## (100) Al3 As1 P2 surface (Pmn2_1, No. 31), 3.9 Å thick film
RPBE results
calculated lowest direct bandgap: 2.364 eV

## ScGaN2 (P3m1), (11-20) surface, 6.7 Å film
HSE results
E_vac − E_VBM: 5.11 eV

## Ni1 Pt1 W1 (Imm2, No. 44)
PET-OMat-S (machine-learned potential) results
atomic volume: 14.0 Å³/atom

## wurtzite GaN (P63mc), (10-10) surface, 11.0 Å film
PET-MAD-S 1.6 (machine-learned potential) results
surface formation energy: 1.85 J/m^2

## scheelite-type calcium tungstate, Mo substitutional on W, on 1 of 4 sublattice sites
RPBE results
remark: doubtful: it includes the strain energy of another functional's geometry
energy of substitution: 0.63 eV

## Li1 S6 Ti3 (P-3m1, No. 164), Zr substitutional on Ti (site 1 of 2), on 1 of 12 sublattice sites
r²SCAN results
remark: doubtful: it includes the strain energy of another functional's geometry
energy of substitution: -0.53 eV

## Al5 Ga1 P4 Sb2 (P1, No. 1)
r²SCAN results
unit-cell parameter a: 4.017 Å
unit cell dimension b: 6.629 Å
cell parameter along the c axis: 10.64 Å

## Zr2Ti3MoN6 (Cm)
GGA-PBE results
DOS within ~0.4 eV of E_F: 0.412 states/eV per atom

## (001) silicon disulfide surface (Pa-3, No. 205), 8.5 Å thick film
GGA-PBEsol results
remark: doubtful: the cells may differ in a second way, such as a distortion that only some of them made, so their differences needn't come from the stated change
surface formation energy: -0.90 J/m^2

## Cd5 S2 Se2 Te1 (Imm2, No. 44)
GGA-PBEsol results
unit-cell parameter a: 4.289 Å
unit cell dimension b: 21.51 Å
cell parameter along the c axis: 6.034 Å
calculated density: 5.439 g/cm^3
average nearest-neighbour interatomic distance: 2.587 Å
shortest interatomic contact: 2.527 Å

## (010) Ge1 O4 Sn1 surface (Cmmm, No. 65), 13.3 Å thick film
GGA-PBE results
average nearest-neighbour interatomic distance: 1.954 Å
slab thickness between the outermost nuclei: 12.59 Å
shortest interatomic contact: 1.865 Å

## Al3 N1 P2 (P3m1, No. 156), Ge substitutional on N, on 1 of 4 sublattice sites
r²SCAN results
unit-cell parameter a: 3.744 Å
cell parameter along the c axis: 8.972 Å
mean separation between the doped site and its nearest neighbour (NN): 2.488 Å
relative variation of the volume per atom: 8.521 %